Within r²SCAN+rVV10, a tantalum nitride (11-20) (P-6m2)/orthorhombic strontium zinc oxide (001) junction (remark: this method failed a lab check: work of separation) is found to have a work of separation of 2.48 J/m².
R-3m PdCoO2(0001) on P63/mmc WSe2(0001) was studied in r²SCAN+rVV10, where its shortest distance across equals 2.42 Å and its interface dipole equals 0.21 eV.
the junction between In0.125Al0.875As0.375P0.625 and In0.3125Al0.6875P, coherently strained to (001)-oriented GaAs was studied in HSE06 + SOC, where its electron barrier from the first layer into the second equals 0.013 eV, its hole barrier from the first layer into the second equals 0.118 eV, its theoretical first layer's gap equals 1.955 eV and its theoretical second layer's gap equals 2.087 eV.
Within r²SCAN+rVV10, P63/mmc Tm(10-10) on Pmn21 Cu2CdSiSe4(110) (remark: this method failed a lab check: work of separation) is found to have a work of separation of 2.26 J/m².
Pb(111) on Mo-ended MoC(0001) (tungsten carbide structure) was studied in r²SCAN+rVV10, where its work of separation equals 2.39 J/m², its work of adhesion (at most twice the metal's surface energy) equals 0.93 J/m², its contact angle equals 0 degrees and its spacing equals 2.44 Å.
Within r²SCAN with HSE06 band edges, ScGa2/zinc selenide (001) (remark: this method failed its lab check) is found to have an electron barrier of 0.91 eV and a hole barrier of 1.38 eV.
a hexagonal Ta2GaC(0001)/orthorhombic magnesium orthosilicate (101) junction was studied in r²SCAN+rVV10, where its shortest distance across equals 2.14 Å and its interface dipole equals 2.88 eV.
Within r²SCAN+rVV10 with HSE06 band edges, the cubic gallium nitride (110)/trigonal SrMg2Bi2(10-11) heterojunction is found to have a valence offset (film less substrate) of -2.24 eV and a conduction offset (film less substrate) of 0.20 eV.
Within r²SCAN+rVV10, Cu(111) on SnO2(110) (rutile structure) (remark: this method failed a lab check: a work of adhesion's change between two substrates) is found to have a work of separation of 1.70 J/m², a work of adhesion (at most twice the metal's surface energy) of 1.70 J/m² and a contact angle of 95 degrees.
Within r²SCAN+rVV10, a tetragonal tantalum dioxide (110)/cubic LaRh2(111) junction is found to have a work of separation of 2.29 J/m², a shortest distance across of 2.18 Å and a contact potential of 0.97 eV.
a cubic indium arsenide (110)/orthorhombic silicon diselenide (010) junction was studied in r²SCAN+rVV10, where its work of separation equals 0.20 J/m², its shortest distance across equals 3.32 Å and its interface dipole equals 0.30 eV.
a trigonal ditantalum nitride (10-10)/orthorhombic calcium metaniobate (010) junction was studied in r²SCAN+rVV10, where its shortest distance across equals 2.05 Å and its interface dipole equals -0.02 eV.
Within r²SCAN with HSE06 band edges, zirconium/indium arsenide (110) (remark: this method failed a lab check: a barrier's change between two contacts on one III–V crystal; this method failed a lab check: a barrier's change between two nitrides or other such compounds on Si or Ge) is found to have an electron barrier of -0.42 eV and a hole barrier of 0.67 eV.
Cmcm AgCuS(001) on P21/c La2SiO5(100) was studied in r²SCAN+rVV10, where its work of separation equals 1.00 J/m², its shortest distance across equals 1.98 Å and its interface dipole equals 1.52 eV.
vanadium disilicide/aluminum arsenide (001) was studied in r²SCAN with HSE06 band edges (remark: this method failed a lab check: a barrier's change between two contacts on one III–V crystal; this method failed a lab check: a barrier's change between two nitrides or other such compounds on Si or Ge), where its electron barrier equals 1.13 eV and its hole barrier equals 0.86 eV.
Within HSE06 + SOC, the junction between In0.1875Ga0.8125As0.5P0.5 and gallium arsenide, coherently strained to (001)-oriented GaAs is found to have an electron barrier from the first layer into the second of -0.097 eV, a hole barrier from the first layer into the second of -0.192 eV, a theoretical first layer's gap of 1.594 eV and a theoretical second layer's gap of 1.304 eV.